First-principles data

[LAK on r2SCAN geometries] amorphous In-Ga-Zn oxide (In:Ga:Zn = 10:1:1), O atom (bonded to 4 In; 3.19 Å from the defect) at an O vacancy (charge 0; the missing O was bonded to 4 In; nearest metals In at 1.4 Å, In at 2.1 Å, In at 2.2 Å, In at 2.5 Å and In at 3.8 Å) (remark: such values missed their lab check; a learned potential made the glass; it may ionize in a larger cell): quadrupole coupling C_Q of ¹⁷O = 1.56 MHz
[ωB97X-D3(BJ)] gas-phase ligand exchange Mo(CH2CHCH2)Cp(CO)2 + Al(C2H5)3 → Mo(C2H5)Cp(CO)2 + Al(CH2CHCH2)(C2H5)2: activation entropy at 298 K and 1 bar (from separated reactants, singlet path) = -195.3 J/(mol K), zero-point contribution to the activation enthalpy (from separated reactants, singlet path) = 1.1 kJ/mol
[rev-vdW-DF2] Cu_3 on Si(100)-(2×1) fully terminated by Cl at one Cl per dimer atom, lowest-energy structure found, unreacted with the surface (remark: the same calculation in r2SCAN+rVV10 missed its lab check; an atom lies within the surface; includes the cost of raising sunken adatoms to the surface; rests on an intact structure that is metastable against reacting with the surface; the flat form isn't level): binding energy per atom against isolated adatoms (positive if bound) = 0.46 eV, energy to detach one atom as an isolated adatom = 0.74 eV
[HSE06] α-quartz SiO2 [P3221], Sn on Si's site next to interstitial Na, charge 0, spin 1/2, about C1 symmetry, nucleus: O with 1 Si at 1.59 Å, 1 Sn at 2.03 Å and 1 Na at 2.34 Å, 2.03 Å from the atom with the most spin: net p spin on the atom (in its PAW sphere) = 0.015 electrons